Calculated properties

r²SCAN+rVV10 run on ordered Hf0.5Ti0.5S2 (No. 15), lattice parameters set to HfZrS4 values (remark: without LO-TO splitting) finished: highest Γ-point phonon frequency = 327 cm-1